First-principles data

[r²SCAN+rVV10] otherwise H-covered Si(001)-(2×1) with SB steps (rebonded), reaction GeCl4(g) → GeCl3* + Cl* (dissociative adsorption) at the two atoms of the upper terrace's last dimer (bare Si and bare Si), A = 4.73 nm² per surface cell: product-state bond length of the newly formed Ge–Si bond = 2.40 Å, product-state bond length of the newly formed Cl–Si bond = 2.08 Å
[r²SCAN on r²SCAN+rVV10 geometries] adsorbate-free Al (111) facet, F atom (in C4F4; bonded to C; one of 4 alike) of reacted hexafluorobutadiene (split into 2 × F (on Al) and C4F4 (on Al)), adsorbate coverage of 0.91 per nm² (remark: other products may be lower): Bader effective charge of fluorine in the ground state = -0.67 e, Bader charge on core-ionised F, counting the hole's positive charge = 0.02 e, screening electrons gained by the adsorbate with the core hole (Bader count, which overstates charge transfer) = 0.48, spread of the F 1s initial-state shifts across like atoms (highest minus lowest) = 0.42 eV
[RPBE on rescaled r²SCAN geometries] Pt2Al3 [No. 164], freestanding 0.44-nm-thick (10-10)-oriented thin film, 4-atomic-layer slab with two Al-terminated surfaces (remark: not checked against measurements): energy ΔE above the bulk crystal at T = 0 K with Al metal as the reservoir for atoms in excess of stoichiometry = 0.527 eV/atom, surface energy per nominal area at 0 K (excess atoms referenced to Al metal) = 1.13 J m⁻²
[r²SCAN+rVV10] GaMe3 adsorbed on hydroxylated α-Al2O3(1-102), with 4.1 terminal OH and 4.1 bridging OH per nm², non-dissociative adsorption, θ = 0.82 nm⁻²: shortest adsorbate–surface C–Al distance = 2.34 Å, shortest adsorbate–surface Ga–O distance = 2.06 Å, largest Ga-C bond length change, adsorbed minus free molecule = 0.058 Å
[DD-RSH-CAM] argutite (GeO2), Co at an interstitial site: nearest-neighbour Co–O distance, charge state +3 = 1.79 Å, nearest-neighbour Co–O distance, charge state +2 = 1.86 Å, nearest-neighbour Co–O distance, charge state +1 = 1.84 Å
[r²SCAN with semicore states] a-In–Ga–Zn–O with cation ratio In:Ga:Zn = 2:3:1, O atom (bonded to 2 In and 1 Ga at 1.84 to 2.13 Å), no defects, quench #8 (remark: such values missed their lab check; a learned potential made the glass): oxygen-17 quadrupolar coupling C_Q = 6.13 MHz
[HSE06-D3//r²SCAN+rVV10] PH3 adsorbed on GaN(10-10), with one OH on each top Ga and one H on each top N, coverage 1.01 per nm², intact (remark: not checked against measurements): electronic adsorption energy ΔE_ads, exothermic negative = -0.39 eV
[rev-vdW-DF2] OH-terminated amorphous SiO2 (4.1 OH nm⁻²), band of the umbrella of CH3 bonded to C (mixed with the wag of CH2 bonded to C and N; 2 modes per cell) at the reacting site after the step O-H* + SiMe3(NEt2) → O-SiMe2(NEt2)* + CH4, in-plane cell area of 1.5 nm² (remark: such values missed their lab check in r2SCAN+rVV10; one small patch, and a learned potential made the glass; the product may have lower forms): intensity-weighted mean harmonic frequency = 1354 cm^-1
[PBEsol on r²SCAN+rVV10 geometries] shorted metal-ferroelectric-metal structure of Pca2_1 ZrO2(111) with Ru(0001) as top and bottom electrodes, 6 cation planes thick, hcp Ru strained to fit the film, abrupt single-domain model, polarization counted from cubic fluorite, polarized from bottom to top, with one O vacancy just above cation plane 5 from the bottom (by its place in the cubic fluorite), on a site that is fourfold in the bulk, one per 46 Å², neutral cell (remark: not checked against measurements): defect formation energy of the vacancy (chemical potential from O2 at 0 K, no correction applied) = 5.49 eV
[HISS] P on Si's site with added H near the interface of nitrided SiO2 on the polar faces of 4H-SiC, 0.7 Å from interface 1 into the 4H-SiC, Si-face (0001) 4H-SiC in contact with nitrided SiO2 (remark: one site in one model; a metastable level in HSE06; its depth differs with its charge; the same calculation in HSE06 missed its lab check): Et − Ev (+2/+1), 4H-SiC = 2.35 eV, Et − Ev (+1/0), 4H-SiC = 0.36 eV
[r²SCAN on HSE06 geometries] monoclinic HfO2 [P21/c], In on Hf's site next to N on O's site, charge -1, spin 1/2, on the O site with 3 Hf at a mean 2.08 Å, about C1 symmetry, nucleus: O with 4 Hf at 2.14 to 2.26 Å, 2.99 Å from the atom with the most spin (remark: this charge is never the stable one; the sign means little, as η is near 1): ¹⁷O quadrupolar coupling constant CQ = -0.73 MHz
[DFT-LDA] Pca2₁ HfO2:N (3.12% anion-site substitution, 1.56% of O sites vacant for charge compensation), (111) film, in-plane strain -2% (biaxial), Hf32O61N2 cell, uniform P → −P with polar and spacer layers swapped (remark: not checked against measurements): polarization reversal barrier = 74.4 meV per formula unit, energy difference between the reversed and initial states at fixed dopant positions = 41.4 meV per formula unit, spontaneous polarisation along c, taken as half the switched charge = 57.9 μC cm⁻²
[ωB97M-V//ωB97X-D3(BJ)] the gas-phase ligand exchange InH2F + SiH4 → InH3 + SiH3F (remark: not checked against measurements): enthalpy barrier at 298 K with respect to the free reactants on the singlet potential energy surface = 2.0 kJ/mol
[RPBE ΔSCF on r²SCAN+rVV10 geometries] adsorbate-free Rh (111) facet, Si atom (in SiH; bonded to H, and to 3 Rh of the surface) of the adsorbed product of the step SiH2Cl* → SiH2* + Cl* (earlier: SiH2Cl2 dissociates at its bond to Cl), adsorbate coverage of 1.01 per nm² (remark: not checked against measurements; the product may have lower forms): vacuum-referenced Si 2p3/2 binding-energy shift (work function of the adsorbate-free surface added) vs. gas-phase SiH2Cl2 (Si bonded to 2 H and 2 Cl) = -4.61 eV
[r2SCAN meta-GGA] amorphous In-Ga-Zn oxide (In:Ga:Zn = 1:3:6), In atom (bonded to 5 O; 3.18 Å from the defect) at interstitial H (charge -1; as a hydroxyl; nearest metals Zn at 2.5 Å, Zn at 2.6 Å, In at 2.7 Å, In at 2.8 Å and In at 3.1 Å) (remark: not checked against measurements; a learned potential made the glass; metals trap two of the electrons, and in HSE06 such forms are almost never as stable as charge +1; without the cell's charged background, about 0.2 eV higher per unit of positive charge; with the core hole its sign may differ): In 1s binding energy shift in the initial-state approximation, relative to the In mean in the pristine film = 0.25 eV, In 1s binding energy shift in the initial-state approximation, relative to the same atom without the defect = -0.03 eV
[LC-ωPBE-D3(BJ)/SMD//B3LYP-D4] the aqueous cleavage of the Ta-O bond of TaO(OH)2-OTaO(OH)2 (a cluster model of Ta2O5) by NH2OH (by its O), 3 further explicit waters, etchant at 1 mol/L, a path on which the metal first binds the new group (remark: this method missed its lab check; includes the metal's uptake of water; the metal may hold too few waters; forms with a further bridge, which can be much lower, were left out): G(product complex) − G(separated reactants) at 25 °C = -58.9 kJ/mol
[r2SCAN meta-GGA] wurtzite AlN co-doped with B (4.17% of cation sites) and La (4.17% of cation sites), σ = 0, Al44B2La2N48 SQS (one configuration), lowest path found for P reversal of 48 f.u., no constraint on the path (remark: not checked against measurements): polarization reversal barrier = 68.5 meV per formula unit
[PBE0-D3(BJ)//ωB97X-D3(BJ)] gas-phase ligand-exchange reaction SnCl2 + BBr3 → SnBrCl + BBr2Cl (remark: not checked against measurements): ΔH_rxn at 298 K = -23.4 kJ/mol
[DD-PBE0 on HSE06 geometries] wurtzite AlN [P63mc], Zr on Al's site next to a vacancy of Al, charge +1, spin 3/2, about Cs symmetry, nucleus: Al with 4 N at 1.88 to 1.89 Å, 1.89 Å from the atom with the most spin, mean of 2 alike (remark: the ground state is unsure): ²⁷Al CQ = 4.10 MHz, site spin magnetisation (Voronoi-cell integration) = 0.004 electrons
[GGA-PBEsol] single chlorine atom on the (111) face of palladium: adatom–Pd bond length (shortest) at the lowest-barrier diffusion transition state = 2.34 Å, saddle-point height over the outermost atom of the clean surface, lowest-energy hopping path = 1.88 Å, Bader charge at the transition state of the lowest-barrier hop = -0.34 e, magnitude of the adatom's Hirshfeld spin moment at the transition state of the lowest-barrier hop = 0.00 μB
[PBEsol ΔSCF on r²SCAN+rVV10 geometries] adsorbate-free Ni (111) facet, surface Ni atom (bonded to 9 Ni, and to 2 C and Mo of the adsorbate; 0.1 Å above the adsorbate-free surface's top heavy atom) beside reacted Mo(CO)6 (split into C5MoO5 (on Ni) and CO (on Ni)), adsorbate coverage of 1.20 per nm² (remark: its lab check passed, but had no case like this; its calibration, in a metal, may not carry over; other products may be lower; about the mean of a spin-split line): EB(Ni 2p3/2) (EF = 0, calibrated to one experimental line) = 852.18 eV
[rev-vdW-DF2] CH3CHI adsorbed on I-precovered Mo(110) with 5.3 I atoms per nm², in-plane cell area 1.12 nm² (remark: this method missed its lab check on clean surfaces; the layer rearranges into a higher form than its reference, and a lower one may exist): reaction energy to form it from the gases CH4, HI and H2 = 1.54 eV
[rev-vdW-DF2] the reaction Ru(dmpd)2* → Ru(CH3C(CH)CHC(CH2)CH3)(dmpd)* + H* on Ru(10-15) precovered with 5.9 CO per nm², 1.69 nm² cell, dmpd: 2,4-dimethylpentadienyl: transition-state C–H bond length for the bond being broken = 1.43 Å, magnitude of the TS imaginary frequency with the slab atoms held fixed = 496 cm^-1, total net Bader charge of the adsorbed species in the TS geometry = -0.23 e, ZPE correction to Ea,fwd = -0.07 eV
[r2SCAN meta-GGA] diamond-cubic Ge, complex formed by substitutional C and F at an interstitial site, at the measured lattice, charge +1, Cs symmetry, local vibrational mode: the 4th highest of 4: mode kinetic energy fraction on the defect C = 0.94, fraction of the mode's kinetic energy on a Ge atom 2.13 Å from the defect's C atom (larger fraction of 2 such atoms) = 0.02, mode KE fraction on one Ge at 2.13 Å from defect C (lower of 2 values) = 0.02, angle between ⟨110⟩ and the displacement of the defect C atom = 0 °
[GGA-PBEsol] Zn-doped anatase TiO2 (1 Zn substituting for Ti and 1 interstitial Zn per 8 formula units), most favorable arrangement found, no external stress (remark: the same calculation in r2SCAN+rVV10 missed its lab check; functionals give different forms of the rutile cell; these methods wrongly put other TiO2 phases below rutile): E_rel (rutile reference) = -42.0 meV per formula unit
[r2SCAN meta-GGA] amorphous oxide of In and Ga in the atomic ratio 1:2, O atom (bonded to 1 In and 3 Ga; 2.52 Å from the defect) at an O vacancy holding two H (charge +2; as one H on metal and a hydroxyl; the missing O was bonded to 1 In and 2 Ga; nearest metals Ga at 1.9 Å, In at 2.2 Å, Ga at 2.5 Å, Ga at 2.8 Å and Ga at 3.6 Å) (remark: not checked against measurements; a learned potential made the glass; without the cell's charged background, about 0.2 eV higher per unit of positive charge; with the core hole its sign may differ): O 1s binding energy shift in the initial-state approximation, relative to the O mean in the pristine film = 0.36 eV, O 1s binding energy shift in the initial-state approximation, relative to the same atom without the defect = 0.30 eV
[CCSD(T)//ωB97X-D3(BJ)] gas-phase dissociative ionization e⁻ + InF3(NHMe2) → InF2(NHMe2)⁺ + F + 2 e⁻ (remark: not checked against measurements): 0 K thermochemical limit for the reaction = 12.13 eV
[transition-state theory on HSE06-D3(BJ)//r²SCAN+rVV10] otherwise H-covered 4H-SiC(0001), reaction H(g) + CH3* → CH2* + H2(g) (abstraction by a radical) at a surface Si atom, a neighbouring Si bears H, 0.98 nm² cell (remark: r2SCAN+rVV10 missed its lab check on barriers): log10(rate/s⁻¹) per free site from the gas at 1 Torr, 1100 °C = 3.9, log10(rate/s⁻¹) per free site from the gas at 1 Torr, 1350 °C = 4.1, log10(rate/s⁻¹) per free site from the gas at 1 Torr, 1600 °C = 4.3
[PBE0-D3(BJ)//ωB97X-D3(BJ)] intermediate of the gas-phase ligand exchange Hf(CH3O)4 + SiH3N(CH3)2 → Hf(N(CH3)2)(CH3O)3 + SiH3OCH3, singlet spin state, old bonds retained alongside the new (remark: not checked against measurements): enthalpy at 298 K with respect to the infinitely separated reactants = -49.5 kJ/mol
[rev-vdW-DF2] BH2 coadsorbed with acac on Ir(111) (acac preadsorbed at 3.1 nm⁻²), 1.61 nm² cell, acac: acetylacetonate (remark: the layer rearranges into a lower form than its reference; an adsorbed state may be short-lived; the layer has a lower arrangement that the search missed; the search may have missed a lower arrangement of the layer): shortest B-Ir distance (adsorbate B, surface Ir) = 2.10 Å, shortest H-Ir distance (adsorbate H, surface Ir) = 1.64 Å, longest B–H bond in the adsorbed species = 1.50 Å
[r²SCAN on HSE06 geometries] beta-Ga2O3 [No. 12], Sr replacing Ga, charge +2, spin 3/2, on the Ga site with 6 O at a mean 2.00 Å, about Cs symmetry, nucleus: Ga with 4 O at 1.83 to 1.92 Å, 4.67 Å from the atom with the most spin, mean of 2 alike (remark: a lower, rearranged state exists; a state with opposed spins is lower; the ground state is unsure; the isotropic part lacks core polarization; in a test radical the isotropic part was over 25% off the all-electron value): ⁶⁹Ga isotropic hyperfine coupling = -17.8 MHz, axial hyperfine coupling constant b of ⁶⁹Ga (with A∥ = a + 2b) = 0.29 MHz
[ωB97M-V/SMD//B3LYP-D4 with 12 explicit outer waters] displacement of 2 H2O from aqueous [V(H2O)6]³⁺ by one C2H6O7P2²⁻ ion to form [V(C2H6O7P2)(H2O)4]⁺, ligand, in any protonation state: 1-hydroxyethane-1,1-diphosphonate (remark: this method missed its lab check; the method's mean absolute error on like measurements is 2.5 log units): decadic logarithm of the complexation constant at 25 °C = 8.0, ΔrG⦵(25 °C) = -45.6 kJ/mol